First-principles data

conversion of the ring species cyclo[C(CH2CO)CHCHCHCH]* to cyclo[C(CH2C)CHCHCHCH]* with release of O* onto Ir(100) by non-spin-polarized r2SCAN+rVV10//rev-vdW-DF2 (remark: the same calculation in rev-vdW-DF2 missed its lab check; these minima needn't be the lowest) → activation barrier of the forward step, referenced to the local minimum just before the saddle point 0.883 eV, reverse activation energy relative to the adjacent product-side local minimum 0.361 eV
elementary step Al(acac)(CH3)* → Al(acac)* + CH3* on a Pt(111) slab, acac: acetylacetonate by non-spin-polarized r2SCAN+rVV10//rev-vdW-DF2 (remark: the same calculation in rev-vdW-DF2 missed its lab check; these minima needn't be the lowest) → activation barrier of the forward step, referenced to the local minimum just before the saddle point 0.137 eV, reverse activation energy relative to the adjacent product-side local minimum 0.368 eV
the reaction SiH4* + F* → SiH3* + HF* on HfSi(210) by non-spin-polarized r2SCAN+rVV10//rev-vdW-DF2 (remark: the same calculation in rev-vdW-DF2 missed its lab check; these minima needn't be the lowest) → activation barrier of the forward step, referenced to the local minimum just before the saddle point 1.830 eV, reverse activation energy relative to the adjacent product-side local minimum 0.115 eV